Computed values

Q: What does r2SCAN give for LiCaUN3 (P21/m, No. 11)?
A: The distance to the next valence band is 0.07 eV.

Q: What does r²SCAN with spin–orbit coupling give for P4O9 (R-3c)?
A: The valence spin splitting is 0.00 meV, the valence spin splitting coefficient α is 0.00 eV Å, the conduction spin splitting is 0.00 meV and the conduction spin splitting coefficient α is 0.00 eV Å.

Task: estimate the r2SCAN result for LaNiGeSi (Cmcm, No. 63).
Answer: permittivity at 633 nm (ε1) 2.5 and permittivity at 633 nm (ε2) 18

Q: What does r²SCAN+rVV10 shifted to the HSE06 gap give for Cs2CuScI6 (Fm-3m)?
A: The refractive index at long wavelengths is 2.16, the electronic permittivity is 4.66, the refractive index at 589 nm is 2.30, the Abbe number is 8.6, the onset of direct absorption at 1 per μm is 2.99 eV and the theoretical onset above band gap is 0.18 eV.

Q: What does r²SCAN+rVV10 give for C6H4O2N2 (P-1, No. 2)?
A: The elastic constant (C11) is 25.5 GPa, the elastic constant (C12) is 6.5 GPa, the elastic constant (C13) is 8.8 GPa, the elastic constant (C22) is 17.9 GPa, the elastic constant (C23) is 8.4 GPa and the elastic constant (C33) is 35.0 GPa.

Task: estimate the r2SCAN result for Ti3Ir4Zn (Pmma, No. 51).
Answer: wavelength (dip in reflectance) 700 nm and reflectance (dip in reflectance) 52 %

Task: estimate the r²SCAN+rVV10 result for C21H14N4 (P-1).
Answer: nearest neighbours (C–H) 1.08 Å, nearest neighbours (C–N) 1.15 Å and nearest neighbours (C–C) 1.33 Å

Q: What does r²SCAN+rVV10 give for PtRu2(NH3)10Cl10 (C2/m, No. 12)?
A: The electrons per atom (filled shells, Pt 5d) is 8.0, the band centre from the valence band top (filled shells, Pt 5d) is -4.99 eV, the electrons per atom (filled shells, Ru 4d) is 6.5, the band centre from the valence band top (filled shells, Ru 4d) is -1.97 eV, the electrons per atom (filled shells, N 2p) is 4.3 and the band centre from the valence band top (filled shells, N 2p) is -6.84 eV.

Q: What does r2SCAN give for Sr10Al4Si6O (Immm, No. 71)?
A: The mean Bader basin volume (Sr) is 21.4 Å³, the mean Bader basin volume (Al) is 19.9 Å³, the mean Bader basin volume (Si) is 47.4 Å³ and the mean Bader basin volume (O) is 16.6 Å³.

Q: What does HSE06 give for AgRhSe2 (R-3m, No. 166)?
A: The theoretical band gap is 0.88 eV.

Q: What does r2SCAN give for Mg8AgIn2 (P4/mmm)?
A: The energy of formation is -0.08 eV per atom.

Q: What does r2SCAN give for La5IrGe2 (Pbam, No. 55)?
A: The states at the Fermi level is 0.74 per eV per atom.

Task: estimate the r2SCAN result for Sc8CO3N3 (R-3m, No. 166).
Answer: electrons per atom (filled shells, Sc 3d) 1.6, band centre from the Fermi level (filled shells, Sc 3d) -3.47 eV, electrons per atom (filled shells, C 2p) 3.4, band centre from the Fermi level (filled shells, C 2p) -2.90 eV, electrons per atom (filled shells, O 2p) 5.0 and band centre from the Fermi level (filled shells, O 2p) -6.35 eV

Q: What does r2SCAN give for Nb4MoGe3 (I4/mcm, No. 140)?
A: The mean Bader charge (Nb) is 0.79 e, the mean Bader charge (Mo) is 0.12 e and the mean Bader charge (Ge) is -1.10 e.

Q: What does HSE06 give for Cs2AgMg2F7 (I4/mmm, No. 139)?
A: The theoretical least direct gap is 5.59 eV, the theoretical band gap with spin-orbit coupling is 5.34 eV and the theoretical least direct gap with spin-orbit coupling is 5.41 eV.

Q: What does HSE06 give for Sr5Ca3Mn5Ti3O24 (P1, No. 1)?
A: The theoretical band gap is 2.08 eV.